Computed values

- TiN [Fm-3m], ordered alloy with Zr on 1 of 8 Ti sites, neutral Ti7ZrN8 cell of symmetry Fm-3m, in tension along [100], other stresses relaxed: r2SCAN meta-GGA distance between the Ti-N neighbours that the load stretches most (at 12.5% tensile strain) 2.401 Å, distance between the Ti-N neighbours that the load stretches most (at 15% tensile strain) 2.469 Å, distance between the Ti-N neighbours that the load stretches most (at 17.5% tensile strain) 2.536 Å, distance between the Ti-N neighbours that the load stretches most (at 20% tensile strain) 2.607 Å
- HCOO on acac-precovered Mo(110) (2.3 acac/nm²), 1.75 nm² cell, acac: acetylacetonate: r²SCAN+rVV10//rev-vdW-DF2 (remark: the same calculation in rev-vdW-DF2 missed its lab check on clean surfaces; the layer has a lower arrangement that the search missed; the clean surface's cell may differ in width) change in adsorption energy from the clean surface (positive if weaker) 0.29 eV
- second transition state for Si–N bond cleavage by aqueous F⁻ in the SiCN cluster model Si(OH)₃-N(CH₃)SiH₃, 3 further explicit waters, etchant at 1 mol/L, associative path; at this point: H transfer: ωB97M-V/SMD//B3LYP-D4 Si-N Wiberg bond order (bond to the leaving group) 0.50, intrinsic atomic orbital charge on the central Si 1.87 e, intrinsic atomic orbital charge on the leaving N -0.89 e
- asymmetric 48.9° grain boundary (1 -4 0)/(-10 -2 7) (Σ51) in fluorite PtAl2: r2SCAN meta-GGA (remark: not checked against measurements) grain boundary energy 0.98 J/m²
- MoCl₅ on the fluorinated (001) surface of monoclinic HfO₂ carrying 7.6 bridging F atoms per nm², molecular adsorption, coverage 0.95 nm⁻²: r²SCAN+rVV10 (remark: not checked against measurements; one of several forms of this termination; the surface is metastable, as it has a lower form) adsorption energy (negative if bound) -1.78 eV
- alpha-Al2O3 [R-3c], Ga on Al's site next to interstitial Cu, charge +2, spin 1/2, about C1 symmetry, nucleus: O with 1 Cu at 1.91 Å and 4 Al at 1.91 to 2.09 Å, 1.91 Å from the atom with the most spin: HSE06 hybrid DFT net p spin on the atom (in its PAW sphere) 0.073 electrons
- amorphous In-Ga-Zn oxide (In:Ga:Zn = 3:2:1), 102 O atoms, defect-free, quenched sample 6: r2SCAN meta-GGA (remark: not checked against measurements; a learned potential made the glass) standard deviation over atoms of the initial-state O 1s shift 0.33 eV, lowest initial-state O 1s binding-energy shift (relative to their mean) -0.81 eV, highest initial-state O 1s binding-energy shift (relative to their mean) 0.77 eV
- reaction Ti(C₆H₆)₂(g) + 4 SiH₂I₂(g) → TiSi₂(s) + 2 C₆H₆(g) + 2 SiI₄(g) + 4 H₂(g): CCSD(T) with measured sublimation enthalpies and rev-vdW-DF2's formation energy of the solid reaction enthalpy at 298 K -1.99 eV
- amorphous Ga-Zn oxide (Ga:Zn = 1:2), metal with a share of the trapped electrons at interstitial H (charge -1; with two electrons trapped on metals): HSE06 ΔSCF on r²SCAN geometries (remark: not checked against measurements; a learned potential made the glass; some sites may ionize in a larger cell; some sites aren't minima in HSE06; most sites include a lasting rearrangement of the glass; most sites are probably less stable than at charge +1) scatter (1σ) of the core-level Ga 2p binding-energy shift (over 18 sites where that is Ga) 0.38 eV
- amorphous SiO₂ with 4.1 OH/nm², band of the antisymmetric Si-O stretch of O bonded to two Si (one mode per cell) at the reacting site before the step O-H* + O-Si(nPr)Cl2* → (O)2Si(nPr)Cl* + HCl (earlier: Si(nPr)Cl3 binds at O-H and loses Cl as HCl), 1.5 nm² per periodic cell: r²SCAN+rVV10 (remark: such values missed their lab check in r2SCAN+rVV10; one small patch, and a learned potential made the glass) harmonic wavenumber 1113 cm-1, harmonic wavenumber with D in place of H 1111 cm-1
- F-decorated V_O near the interface between the (001) face of monoclinic HfO₂ and amorphous SiO₂, d = 0.8 Å from interface 2 into m-HfO₂: r2SCAN meta-GGA (remark: one site in one model; shallow levels aren't counted; includes a wider rearrangement of the stack) stable charge with the Fermi level at the VBM of monoclinic HfO2 1 e, stable charge with the Fermi level at the CBM of monoclinic HfO2 -1 e
- monoclinic Ga₂O₃, K_Ga center, Ga site in a shell of 6 O, mean radius 2.00 Å, charge states +1 and 0 with net moments of 1 μB and 0 μB respectively: HSE06 hybrid DFT (remark: the same atoms are lower as another defect; such energies were too low in their lab check) vertical emission energy if radiative (electron capture at charge +1) 1.83 eV, vertical photoionization energy (electron release from charge 0) 4.19 eV
- Ge(110) surface with each topmost Ge atom bonded to one H atom, etch step F2(g) → 2 F (together on the site's own Ge), with the surface's Ge-Ge (the named bond) and Ge-F parted, and Ge-F formed (the first reaction of F2 near the Ge-Ge back bond of (*Ge)(*GeH)2GeF), A_cell = 1.36 nm²: r²SCAN+rVV10 (remark: its k-points omit Γ, so the gap may be too wide) calculated gap of the thin slab with its surface states (before the step) 2.13 eV, calculated gap of the thin slab with its surface states (with the products adsorbed) 2.10 eV
- Ta₄N₃ [I4/mmm], Niᵢ center, vacancy-ordered rock-salt structure: r2SCAN meta-GGA Bader charge of Ni -1.40 e, magnetic moment of Ni 0 μB, relaxation volume 10.6 Å³, shortest Ni-Ta distance 2.25 Å
- O vacancy near the SiO₂/Al₀.₂₅Ga₀.₇₅N interface, polar faces of Al₀.₂₅Ga₀.₇₅N, 3.0 Å into the amorphous SiO2 from interface 1, the metal face, (0001), of Al0.25Ga0.75N against SiO2, total charge 0, reaction: Si-Si + a free H atom → Si• + H-Si, or a bridge of H: HSE06 + transition-state theory with a kT/h prefactor (remark: one path at one site in one model; not checked against measurements) log10 of the zero-point-corrected forward rate per second (at 125 °C) 10.0, log10 of the zero-point-corrected forward rate per second (at 400 °C) 11.4, log10 of the zero-point-corrected reverse rate per second (at 125 °C) 5.0, log10 of the zero-point-corrected reverse rate per second (at 400 °C) 8.5
- SiCl₄ adsorbate on a tetragonal WSi₂(112) slab with Si termination and a pre-existing Si adlayer of 14.5 atoms/nm², slab cell with a surface area of 1.24 nm²: rev-vdW-DF2 (remark: this method missed its lab check on clean surfaces; an adsorbed state may be short-lived; the search may have missed a lower arrangement of the layer) adsorption energy (negative if bound) -0.42 eV, change in adsorption energy from the clean surface (positive if weaker) -0.01 eV
- CaTiO₃ perovskite, Ca site shared with 1 La and 1 K per 8 formula units, lowest arrangement found, stress-free, space group R3, pseudocubic axes a ≤ b ≤ c: r²SCAN+rVV10 (remark: this method missed its lab check; the perovskite cell's tilts and polarity may come from its cation order; the cell is polar, so this may be a frozen ferroelectric's response) soft-mode frequency along a 52 cm-1, soft-mode frequency along b 52 cm-1, soft-mode frequency along c 52 cm-1, soft-mode share of the ionic permittivity along a 0.65, soft-mode share of the ionic permittivity along b 0.65, soft-mode share of the ionic permittivity along c 0.65
- InAl7N8 [Cm], Se on N's site, an ordered alloy, on the 2a site with 4 Al neighbours at a mean 1.94 Å: DD-RSH-CAM + a hydrogenic model with r²SCAN's band mass (remark: this method missed its lab check) transition level above valence band (+1/0) 5.16 eV, transition level below conduction band (+1/0) 0.05 eV
- 4H-SiC, As_Si–Nᵢ pair, most stable geometry for each charge state: HSE06 hybrid DFT (remark: not checked against measurements) relaxation volume (charge 0) 11.9 Å³, slope of the formation energy with tensile biaxial strain in the (001) plane (charge 0) -436 meV/%, slope of the formation energy with tensile strain under uniaxial stress along [100] (charge 0, minimum over orientations) -245 meV/%, slope of the formation energy with tensile strain under uniaxial stress along [100] (charge 0, maximum over orientations) -48 meV/%
- solid Co2(C11H28Si4)(CO)6 (C11H28Si4 has SMILES C#C[Si]([Si](C)(C)C)([Si](C)(C)C)[Si](C)(C)C), molecular crystal, space group Pbca, 8 formula units per primitive cell: r²SCAN-D4//rev-vdW-DF2 (remark: the same calculation in rev-vdW-DF2 missed its lab check on differences between like compounds) static sublimation energy (no vibrations) 112.8 kJ/mol, sublimation enthalpy at 298 K (estimated as the static energy minus 2RT) 107.8 kJ/mol, D4 dispersion part of the static sublimation energy 82.6 kJ/mol
- Os adatom on Ta(110): DFT (PBEsol) (remark: the same calculation in r2SCAN+rVV10 missed its lab check on metal adatoms) adsorption energy from the free atom (negative if bound) -8.975 eV
- reaction iPr-dad* → CH3CH(CH3)NCHCHNC(CH3)CH3* + H* on Ni(111), iPr-dad: 1,4-diisopropyl-1,4-diazabutadiene: RPBE//rev-vdW-DF2 (remark: not checked against measurements) reaction energy (each species adsorbed separately) -0.19 eV
- transition state of the gas-phase protolysis MoO2F2 + (CH3)3CNH2 → MoO2((CH3)3CNH)F + HF, singlet pathway: ωB97X-D3(BJ) H-F distance (forming bond) 1.05 Å, H-F Mayer bond order (forming bond) 0.66
- non-crystalline ZrO₂, reaction Zr-O + H2S → Zr-SH + H-O of one molecule with one Zr-O bond, averaged over 3 representative bonds: r²SCAN on r²SCAN+rVV10 geometries (remark: the same calculation in r2SCAN+rVV10 missed its lab check on reaction energies; a learned potential made the glass; the search is unsure in glasses with a metal; many such bonds gave no path; at some sites the attacked bond doesn't fully break) reaction energy (from the free gas and the empty glass, negative if favourable) 1.77 eV
- C_i near the nitrided SiO₂/4H-SiC(11-20) interface, 0.9 Å into the 4H-SiC from interface 2, bonded to 1 O at charge +2, bonded to 1 N + 3 Si at charge -2: r2SCAN meta-GGA (remark: one site in one model; one charge is only metastable; not converged with the cell's size; its depth differs with its charge; the same calculation in HSE06 missed its lab check) transition level above valence band of 4H-SiC (+2/+1) -0.15 eV
- bare zinc-blende ZnS(110), C atom (bonded to 3 H and Si; one of 3 alike) of intact adsorbed SiMe3Cl, coverage 0.82 per nm²: r²SCAN ΔSCF on r²SCAN+rVV10 geometries (remark: not checked against measurements) core-level C 1s binding-energy shift (relative to C bonded to 3 H and Si in gaseous SiMe3Cl) -0.04 eV, initial-state part of the C 1s shift (relative to C bonded to 3 H and Si in gaseous SiMe3Cl) 0.95 eV, final-state (screening) part of the C 1s shift (relative to C bonded to 3 H and Si in gaseous SiMe3Cl) -0.99 eV
- TiAlN2 [I41/amd], P migration by the interstitial mechanism, at rest P takes a site of N and pushes that atom out, at the highest saddle for diffusion in three dimensions, P next to 2 N and 1 Al and 1 Ti, host Al displaced off the lattice sites: r2SCAN meta-GGA shortest P-N distance 1.79 Å, shortest P-Al distance 2.01 Å, shortest P-Ti distance 2.05 Å, distance of P from the nearest ideal Al site (a vacated one) 1.24 Å, length of P's hop 1.28 Å
- added helium atom in amorphous WN, single-cell result, rate-determining transition state of the easiest path percolating through the periodic cell, local environment W 1.76, N 1.79, N 2.05 Å, without zero-point energy: r2SCAN meta-GGA (remark: not checked against measurements; for H in metallic glasses such barriers are mostly above the measured ones; a learned potential made the glass) activation energy of permeation (per atom, from He gas) 4.10 eV, activation energy of diffusion 3.24 eV
- W₃₀Si₄₅N₂₅ (amorphous), prepared by the melt-quenching technique: r²SCAN on PBEsol geometries (remark: not fully relaxed; a learned potential made the glass) density of states at the Fermi level 0.29 states/(eV atom)
- HfZrO₄ [Cmmm], Pt_Zr center: DD-RSH-CAM (remark: a charge may not be stable) emission width at 300 K (hole capture at charge -1) 0.84 eV
- indium gallium oxide (amorphous, 1 In per 1 Ga), Ga atom (bonded to 4 O; 2.53 Å from the defect) at an O vacancy with one H 2.1 Å away (charge -1; as H on metal; the missing O was bonded to 1 In and 2 Ga; the metals nearest to the vacant site are Ga at 1.4 Å, In at 1.7 Å, Ga at 2.5 Å, Ga at 3.4 Å and Ga at 3.4 Å): LAK on r²SCAN geometries (remark: such values missed their lab check; a learned potential made the glass; the structure isn't a minimum in HSE06; metals trap two of the electrons, and in HSE06 such forms are almost never as stable as charge +1) quadrupole coupling C_Q of ⁷¹Ga -17.1 MHz
- diamond cubic Si [Fd-3m], Pt on Si's site next to Sn on Si's site, charge +1, spin 1/2, about Cs symmetry, nucleus: Pt with 3 Si at 2.34 to 2.35 Å and 1 Sn at 2.59 Å, part of the defect, 2.35 Å from the atom with the most spin: HSE06 hybrid DFT (remark: transition-metal guests' couplings missed their lab check; much of the isotropic part may be the PAW potential's error; the orbital term is left out, and may be large) principal ¹⁹⁵Pt hyperfine value (smallest in size) 321 MHz, principal ¹⁹⁵Pt hyperfine value (middle in size) -460 MHz, principal ¹⁹⁵Pt hyperfine value (largest in size) -535 MHz, core-polarization part of the isotropic ¹⁹⁵Pt hyperfine coupling -47.8 MHz